Simulation summary

rVV10 run on Mo₅S₃Se₇ (#8), two-dimensional (2D) nanosheet, number of layers: 1 (remark: doubtful) finished: electron affinity = 4.21 eV
DFT (PBEsol) run on GaAl₃P₂As₂ (#35), Sn(Ga) center, substituted fraction x = 1/4 finished: computed largest energy gap near the Fermi level = 1.063 eV, computed HOMO-LUMO energy gap ΔE_HL = 0.000 eV